## CsSrHgF6 (No. 74)
r2SCAN results
electron effective mass m*: 16.00 m₀

## LiAgPd2F8 (No. 65)
r2SCAN results
electron effective mass m*: 1.90 m₀

## CaYCuS3 (No. 11)
r2SCAN results
electron effective mass m*: 0.55 m₀

## GdNpPO (No. 26)
r2SCAN results
electron effective mass m*: 0.82 m₀

## C18H18GeSn (P-1)
r2SCAN+rVV10 results
electron effective mass m*: 2.70 m₀

## Tl2Cu(SeO3)2 (No. 12)
r2SCAN+rVV10 results
electron effective mass m*: 8.70 m₀

## pyrochlore Gd2Sn2O7
r2SCAN results
electron effective mass m*: 0.37 m₀

## Gd4Te3Se4 (No. 12)
r2SCAN+rVV10 results
electron effective mass m*: 0.78 m₀

## K2YbCdAs2 (P-4m2)
r2SCAN+rVV10 results
electron effective mass m*: 0.56 m₀

## C5H17N2NaO11P2 (No. 2)
r2SCAN+rVV10 results
electron effective mass m*: 7.30 m₀

## C4H5BrN2S (No. 29)
r2SCAN+rVV10 results
electron effective mass m*: 24.00 m₀

## PbCuAsS3 (Pmn21)
r2SCAN results
electron effective mass m*: 0.50 m₀

## SrCaCd2O4 (No. 65)
r2SCAN results
electron effective mass m*: 0.20 m₀

## KTlIn2Cl8 (No. 82)
r2SCAN+rVV10 results
electron effective mass m*: 2.10 m₀

## SrZr2F10 (No. 15)
r2SCAN results
electron effective mass m*: 4.20 m₀

## C9H14CdKN3O10 (No. 2)
r2SCAN+rVV10 results
electron effective mass m*: 17.00 m₀

## Rb2BaNp2S7 (No. 139)
r2SCAN+rVV10 results
electron effective mass m*: 7.00 m₀

## Ca2PtO4 (No. 61)
r2SCAN results
electron effective mass m*: 2.30 m₀

## BiCuS2 (Pm)
r2SCAN results
electron effective mass m*: 0.46 m₀

## C20H24Cl2N8Ru (I4)
r2SCAN+rVV10 results
electron effective mass m*: 6.00 m₀

## EuCuTeF (No. 129)
r2SCAN results
electron effective mass m*: 0.43 m₀

## Na3Ca2UTe6 (No. 12)
r2SCAN+rVV10 results
electron effective mass m*: 4.30 m₀

## K2TeCl6 (P21/c)
r2SCAN+rVV10 results
electron effective mass m*: 1.00 m₀

## RbSnSeS2 (No. 2)
r2SCAN+rVV10 results
electron effective mass m*: 0.63 m₀